First-principles data

rev-vdW-DF2 run on Zr4PtCu (I422, tetragonal) (remark: doubtful: it includes the strain energy of another functional's geometry) finished: formation energy = -0.48 eV per atom
N12-SX run on alpha-uranic oxide(10-10) surface (P-3m1, trigonal), 19.5 Å thick film finished: ionization energy = 8.38 eV
DD-r2SCANH run on LuF3 (Pm-3m), neutral F interstitial, 32-atom cell finished: calculated gap between filled and empty levels = 8.512 eV, net spin moment of the cell = 1 μB, largest spin moment on one atom = 0.500 μB
r2SCAN run on Mg5NbO6 (C2/m, monoclinic) finished: lattice constant a = 5.250 Å, lattice constant b = 9.063 Å, lattice constant c = 5.223 Å, density = 4.411 g/cm³, mean distance to the nearest neighbour = 2.071 Å, β of the conventional cell = 109.9 °
LDA run on Ca2MnI6 (R-3, rhombohedral), free-standing 2D crystal, 2-layer-thick film finished: magnetic moment = 0.56 μB per atom
r2SCAN+D4 run on HgBi2(0001) surface (P-3m1, trigonal), 10.7 Å thick film finished: density of states within about 0.2 eV of the Fermi level = 0.882 states/eV per atom
r2SCANh run on Mg2MnO3 (C2/m, monoclinic), Li_Mg, 1 out of 8 finished: calculated gap between filled and empty levels = 1.467 eV, net spin moment of the cell = 1 μB, largest spin moment on one atom = 4.362 μB
r2SCAN+D3(BJ) run on Ti2NbSi6(001) surface (C222, orthorhombic), 19.7 Å thick film finished: work function = 3.76 eV